Calculated properties

gallium aluminum antimonide (GaAlSb2) (No. 160) / AM05 / elastic constant C33: 104.2 GPa / elastic constant C44: 27.84 GPa / Poisson's ratio (Hill average): 0.249 / Vickers hardness (empirical estimate): 4.726 GPa / longitudinal speed of sound in a polycrystal: 4.412 km/s / transverse speed of sound in a polycrystal: 2.551 km/s; vs lab value: Al0.5Ga0.5Sb (alloy, F-43m): Knoop hardness = 335 kgf/mm² (polycrystal)
scandium indium nitride (ScInN2) (No. 123) / r2SCAN / elastic constant C33: 317.0 GPa / elastic constant C44: 140.7 GPa
Sn2GeSi (P-4m2) / LDA / elastic constant C33: 99.63 GPa / elastic constant C44: 49.63 GPa / Poisson's ratio (Hill average): 0.228 / Vickers hardness (empirical estimate): 6.071 GPa / longitudinal speed of sound in a polycrystal: 4.646 km/s / transverse speed of sound in a polycrystal: 2.757 km/s
strontium zirconium lead oxide (Sr2ZrPbO6) (No. 123) / PBE / elastic constant C33: 259.4 GPa / elastic constant C44: 59.87 GPa / Poisson's ratio (Hill average): 0.270 / longitudinal speed of sound in a polycrystal: 6.026 km/s / transverse speed of sound in a polycrystal: 3.381 km/s / elastic Debye temperature: 453.5 K
Al3NP2 (No. 119) / r2SCAN / elastic constant C33: 146.8 GPa / elastic constant C44: 78.97 GPa / Poisson's ratio (Hill average): 0.266 / Vickers hardness (empirical estimate): 9.612 GPa / longitudinal speed of sound in a polycrystal: 8.697 km/s / transverse speed of sound in a polycrystal: 4.911 km/s
Cd4Zn2S5Te (No. 156) / PBE / elastic constant C33: 94.12 GPa / elastic constant C44: 16.68 GPa
GaAl2Sb3 (P3m1) / r2SCAN / elastic constant C33: 111.6 GPa / elastic constant C44: 29.24 GPa / Poisson's ratio (Hill average): 0.251 / Vickers hardness (empirical estimate): 4.957 GPa / longitudinal speed of sound in a polycrystal: 4.626 km/s / transverse speed of sound in a polycrystal: 2.668 km/s
SnSSe (P3m1) / PBE+D3(BJ) / elastic constant C33: 30.64 GPa / elastic constant C44: 11.31 GPa
Sr2Y2CP2 (No. 187) / PBEsol / elastic constant C33: 98.86 GPa / elastic constant C44: 20.94 GPa
Pb3S2Se (No. 164) / r2SCAN / elastic constant C33: 81.66 GPa / elastic constant C44: 46.05 GPa / Poisson's ratio (Hill average): 0.264 / longitudinal speed of sound in a polycrystal: 3.557 km/s / transverse speed of sound in a polycrystal: 2.014 km/s / elastic Debye temperature: 220.7 K
indium gallium phosphide (In2GaP3) (No. 156), on the lattice of In2GaAs3 / r2SCAN / elastic constant C33: 105.6 GPa / elastic constant C44: 32.27 GPa / Poisson's ratio (Hill average): 0.177 / longitudinal speed of sound in a polycrystal: 4.701 km/s / transverse speed of sound in a polycrystal: 2.946 km/s / elastic Debye temperature: 323.6 K
potassium magnesium antimonide (KMgSb) (No. 129), on the lattice of KMgBi / PW91 / elastic constant C33: 23.60 GPa / elastic constant C44: 10.92 GPa / Poisson's ratio (Hill average): 0.194 / longitudinal speed of sound in a polycrystal: 3.389 km/s / transverse speed of sound in a polycrystal: 2.088 km/s / elastic Debye temperature: 210.6 K
SnSi5 (I-4m2) / PBEsol / elastic constant C33: 131.9 GPa / elastic constant C44: 60.58 GPa
GaAl2P2Sb (No. 156) / r2SCAN / elastic constant C33: 160.3 GPa / elastic constant C44: 37.83 GPa / Poisson's ratio (Hill average): 0.249 / Vickers hardness (empirical estimate): 6.676 GPa / longitudinal speed of sound in a polycrystal: 6.010 km/s / transverse speed of sound in a polycrystal: 3.473 km/s
Zr2S3Se (P3m1) / GFN1-xTB (tight binding) (remark: doubtful: it relaxed to a cell whose proportions differ from the given one's by over 8%) / elastic constant C33: 71.05 GPa / elastic constant C44: 7.30 GPa / Poisson's ratio (Hill average): 0.348
In3GaS6 (R3) / PBE / elastic constant C33: 110.1 GPa / elastic constant C44: 16.12 GPa / Poisson's ratio (Hill average): 0.360 / longitudinal speed of sound in a polycrystal: 4.717 km/s / transverse speed of sound in a polycrystal: 2.204 km/s / elastic Debye temperature: 264.4 K